Computed values

When Ir on the Zn site (Ir_{Zn}) in cubic ZnS is calculated with HSE06, the distance from the Ir atom to its nearest neighbour, S (charge +2) is 2.26 Å, the displacement of the Ir atom from the lattice site (charge +2) is 0.07 Å, the distance from the Ir atom to its nearest neighbour, S (charge +1) is 2.27 Å, the displacement of the Ir atom from the lattice site (charge +1) is 0.01 Å, the distance from the Ir atom to its nearest neighbour, S (charge 0) is 2.36 Å and the displacement of the Ir atom from the lattice site (charge 0) is 0.02 Å.